compound & space group & measured & method & theoretical band gap E$_g$ [eV] \\
\hline
orthorhombic OsS$_2$ & Pnnm & OsS2 (Pa-3): optical gap = 2.0 eV (300 K, direct) & DFT-HSE06 & 0.84 \\
rhombohedral HfAs$_2$Se$_2$ & R$\bar{3}$m & - & DFT-HSE06 & 0.00 \\